Q: What does hybrid DFT (HSE06) give for a neutral Ni vacancy (3-fold site) in Ti4NbNi3Ge4 in Pm (24-atom cell, from the pure elements) (remark: doubtful: it includes the strain energy of another functional's geometry)?
A: The E$_{f}$ is 1.98 eV.

Q: What does PBEsol+DMFT give for trigonal CoAu$_{2}$AgIn (11$\bar{2}$0) in P3m1, No. 156 (8.7 Å thick film)?
A: The largest long-lived d-shell local moment in the paramagnetic state is 1.798 μB and the maximum short-time (τ = 0) d-shell moment is 1.921 μB.

Q: What does HISS give for orthorhombic RuIrCo$_{3}$ (0 1 0) in Imm2, No. 44 (7.1 Å thick film)?
A: The density of states within about 0.2 eV of the Fermi energy is 0.305 states/eV per atom, the spin polarization ratio near the Fermi energy is -25.47 % and the highest spin magnetic moment among all atomic sites is 2.180 μB.

Q: What does DFT (PBEsol) give for a neutral V-on-Ti antisite in TiNbV4 in F-43m (24-atom cell)?
A: The density of states within about 0.4 eV of the Fermi energy is 1.535 states/eV per atom.